Na2Mg2SbAs (space group Pmma), (110) surface, 4.5 Å film
functional: DFT-PBEsol
average nearest-neighbor distance: 2.704 Å
separation of the film's two opposite outermost atomic planes: 2.306 Å
minimum distance between any two atoms: 2.562 Å

InB2P3 (space group Imm2), (100) surface, 6.8 Å film
functional: DFT-PBEsol
average nearest-neighbor distance: 2.039 Å
separation of the film's two opposite outermost atomic planes: 5.740 Å
minimum distance between any two atoms: 1.928 Å

LaIrSi3 (space group I4mm), (100) surface, 6.4 Å film
functional: DFT-PBE
average nearest-neighbor distance: 2.537 Å
separation of the film's two opposite outermost atomic planes: 4.419 Å
minimum distance between any two atoms: 2.325 Å

ZnPtAs2 (zinc platinum arsenide) (space group R3m), (11-20) face, slab thickness = 8.0 Å
functional: DFT-PBEsol
average nearest-neighbor distance: 2.491 Å
separation of the film's two opposite outermost atomic planes: 5.494 Å
minimum distance between any two atoms: 2.478 Å

MgSiO3 (space group C2/m), (100) surface, 6.3 Å film
functional: DFT-PBE
average nearest-neighbor distance: 1.725 Å
separation of the film's two opposite outermost atomic planes: 5.850 Å
minimum distance between any two atoms: 1.635 Å

InBr (indium bromide) (space group Cmcm), ultrathin sheet, 1 monolayer
functional: rev-vdW-DF2
average nearest-neighbor distance: 3.016 Å
out-of-plane distance between the outermost atoms: 3.569 Å
length of lattice vector a: 4.562 Å

MoAs (space group I41md), (110) surface, 5.9 Å film
functional: DFT-PBEsol
average nearest-neighbor distance: 2.494 Å
separation of the film's two opposite outermost atomic planes: 4.788 Å
minimum distance between any two atoms: 2.433 Å

TaMo3N4 (space group P-3m1), (10-10) surface, 7.4 Å film
functional: DFT-PBEsol
average nearest-neighbor distance: 2.112 Å
separation of the film's two opposite outermost atomic planes: 6.341 Å
minimum distance between any two atoms: 2.077 Å